{"formula": "the reaction CH* + O* → OH* + C* on Mo(110)", "xc": "harmonic transition-state theory on r2SCAN+rVV10//rev-vdW-DF2", "remark": "the same calculation in rev-vdW-DF2 missed its lab check on barriers", "log10 of the forward rate constant in s⁻¹ (200 °C, per site at unit coverages)": -8.6, "log10 of the forward rate constant in s⁻¹ (300 °C, per site at unit coverages)": -4.9, "log10 of the forward rate constant in s⁻¹ (400 °C, per site at unit coverages)": -2.2, "log10 of the backward rate constant in s⁻¹ (300 °C, per site at unit coverages)": 5.4}
{"formula": "one Sb atom on free-standing monolayer 1H-WSe2 with one Se vacancy in the upper face", "xc": "RPBE on r2SCAN+rVV10 geometries", "remark": "the same calculation in r2SCAN+rVV10 missed its lab check", "binding energy (at its deepest site, against the free atom, positive if bound) [eV]": 2.35, "energy relative to the free atom (at the transition state for passing through) [eV]": 3.95, "energy relative to an adatom on the pristine sheet (at its deepest site) [eV]": -2.43, "energy relative to an adatom on the pristine sheet (at the transition state for passing through) [eV]": 3.87}